Calculated properties

At the r2SCAN+U level, monoclinic Lu5Mo2O12 (No. 5) (temperature: 300) (remark: without scattering by spins) shows a maximum directional κ_L at 300 K from the r2SCAN+U phonon Boltzmann transport equation of 5.00 W/(m K), a κ_l,avg (300 K, isotopically pure, BTE, r²SCAN+U) of 4.39 W/(m K), an a-axis lattice thermal conductivity κ_lat at 300 K (r2SCAN+U, phonon BTE) of 4.40 W/(m K), a lattice thermal conductivity along the b axis at 300 K (BTE, r2SCAN+U) of 5.00 W/(m K) and a lattice thermal conductivity along the c axis at 300 K (BTE, r2SCAN+U) of 3.58 W/(m K).

At the r2SCAN+U level, cubic AlCo4LiO8 (No. 216) (temperature: 300, grain: 20) shows a maximum directional κ_L at 300 K from the r2SCAN+U phonon Boltzmann transport equation of 77.52 W/(m K), a κ_l,avg (300 K, isotopically pure, BTE, r²SCAN+U) of 77.93 W/(m K), a r2SCAN+U BTE 4ph share of heat-carrying phonon scattering at T = 300 K of 2.0 %, a phonon mean free path at 50% cumulative lattice thermal conductivity at 300 K (BTE, r2SCAN+U) of 282.6 nm, an a-axis lattice thermal conductivity κ_lat at 300 K (r2SCAN+U, phonon BTE) of 77.52 W/(m K) and a lattice thermal conductivity along the b axis at 300 K (BTE, r2SCAN+U) of 77.52 W/(m K).

In the lab, CuO (C2/c) shows a thermal conductivity of 13.5 W/(m K) (298 K) and a thermal conductivity of 17.6 W/(m K) (300 K). According to r2SCAN+U, monoclinic CuO (C2/c) (temperature: 300) (remark: without scattering by spins) has a maximum directional κ_L at 300 K from the r2SCAN+U phonon Boltzmann transport equation of 68.81 W/(m K), a κ_l,avg (300 K, isotopically pure, BTE, r²SCAN+U) of 55.79 W/(m K), an a-axis lattice thermal conductivity κ_lat at 300 K (r2SCAN+U, phonon BTE) of 67.53 W/(m K), a lattice thermal conductivity along the b axis at 300 K (BTE, r2SCAN+U) of 57.92 W/(m K) and a lattice thermal conductivity along the c axis at 300 K (BTE, r2SCAN+U) of 36.87 W/(m K).

According to r2SCAN+U, monoclinic Li2NiO3 (No. 12) (temperature: 300) has a maximum directional κ_L at 300 K from the r2SCAN+U phonon Boltzmann transport equation of 14.79 W/(m K), a κ_l,avg (300 K, isotopically pure, BTE, r²SCAN+U) of 12.11 W/(m K), a r2SCAN+U BTE 4ph share of heat-carrying phonon scattering at T = 300 K of 14.6 %, a phonon mean free path at 50% cumulative lattice thermal conductivity at 300 K (BTE, r2SCAN+U) of 24.5 nm, an a-axis lattice thermal conductivity κ_lat at 300 K (r2SCAN+U, phonon BTE) of 14.79 W/(m K) and a lattice thermal conductivity along the b axis at 300 K (BTE, r2SCAN+U) of 13.49 W/(m K).